Computed values

Within BLYP, Ag3Au2In (P1) (remark: doubtful: it includes the strain energy of another functional's geometry) is found to have an energy relative to the composition-weighted average of Ag5In and Au5In in their R32 forms of -42.74 meV per atom.
Neutral oxygen at an interstitial site (O_i) in AlBNP (R3m) (64-atom cell, μi = μi(pure element)) was studied in rVV10, where its formation enthalpy equals -2.14 eV.
A neutral nickel monovacancy (V_Ni) in Ni4CuIn (F-43m) (24-atom cell, μi = μi(pure element)) was studied in r²SCAN (remark: doubtful), where its formation enthalpy equals 0.67 eV.
Within GGA-PBEsol, CoNi2(001) (C2/c) (t_film = 12.0 Å) is found to have a work function Φ of 5.19 eV.
Within GGA-PBEsol, a (101)-oriented slab of VPd3Cu2 (thickness ≈ 13 Å, indexed as {301} in the underlying tetragonal cell, Au substituted for the outermost Cu) is found to have an average DOS within approximately ±0.2 eV of the Fermi level of 0.761 states/eV per atom.
TaPt2(001) (I4/mmm) (t_film = 4.2 Å) was studied in r2SCAN+SOC, where its specific surface energy equals 2.52 J m⁻².
A free-standing 2D crystal of CoO8Cl2 was studied in MS1, where its largest on-site spin moment equals 2.729 Bohr magnetons.
Within PET-OMat-S (machine-learned potential), ZrTi2Ir (Ama2) (remark: doubtful: the cell is unstable against strain in DFT) is found to have a bulk elastic modulus of 155 GPa.
Within MACE-MPA-0 (machine-learned potential), iridium replacing platinum (Ir_Pt) in PtPd3P (C2/m) (substitution level 1/6) is found to have a substitutional energy of 0.55 eV.
Bi substituting for Ti in Ti2SnS6 (P-31m) (1 in 6) was studied in DFT-LDA, where its average DOS within approximately ±0.4 eV of the Fermi level equals 0.297 states/eV per atom.
Iridium replacing platinum (Ir_Pt) in Cr3Si-type Ti3Pt (substitution level 1/8) was studied in GGA-PBEsol, where its substitutional energy equals 0.37 eV.
Within r2SCAN+SOC, gallium replacing platinum (Ga_Pt) in L12 Pt3In (Pm-3m) (substitution level 1/24) (remark: doubtful: it includes the strain energy of another functional's geometry) is found to have a substitutional energy of -0.80 eV.
Within HSE12s, Mo substituting for V in Ti2V2GeSi (P4mm) (1 in 8) is found to have an average DOS within approximately ±0.4 eV of the Fermi level of 0.415 states/eV per atom.
Within DFT-LDA, Mg substituting for Zn in wurtzite ZnTe (P63mc) (1 in 18) is found to have a substitutional energy of -0.66 eV.
Platinum replacing titanium (Pt_Ti) in rhombohedral BaTiO3 (R3m) (substitution level 1/9) was studied in HSE (remark: doubtful: it includes the strain energy of another functional's geometry), where its substitutional energy equals 8.50 eV.
AuGaSe2 (P42/m) was studied in EV93 (remark: doubtful), where its hole effective mass (harmonic mean over directions) equals 1.596 mₑ.
The (010) surface of TiMo (Pmmn) (8.9 Å film) was studied in r²SCAN, where its specific surface energy equals 2.41 J m⁻².
Within SevenNet-l3i5 (machine-learned potential), BaO2 (Cmce) is found to have an E_f of -1.80 eV/atom. In the lab, BaO2 (I4/mmm) shows a formation enthalpy of -642 kJ/mol (298 K).
Within r2SCAN+rVV10, a neutral Se vacancy in Pd3Pb2Se2 (R-3m) (28-atom cell) is found to have an average DOS within approximately ±0.4 eV of the Fermi level of 0.351 states/eV per atom.
Sodium replacing barium (Na_Ba) in Ba3GeO5 (P-43m) (substitution level 1/12) was studied in GGA-PBEsol, where its net magnetic moment of the simulation cell (spin only) equals 1 Bohr magnetons and its largest on-site spin moment equals 0.290 Bohr magnetons.
Within r²SCAN, CoCu4 (R-3m) is found to have a cell volume per atom of 11.3 Å^3/atom.
A neutral cadmium monovacancy (V_Cd) (site 1 of 2) in YCd2BiO6 (R3) (40-atom cell, μi = μi(pure element)) was studied in PET-OMat-S+D3(BJ) (machine-learned potential), where its formation enthalpy equals 5.22 eV.
Within DFT-LDA, Hg4ZnSeTe4 (I-4) is found to have a calculated HOMO-LUMO energy gap ΔEHL of 0.000 eV.
Within DFT-LDA, a sheet of RhSbSe4 (C2/m) (1 layer) is found to have an E_vac − E_CBM of 4.97 eV.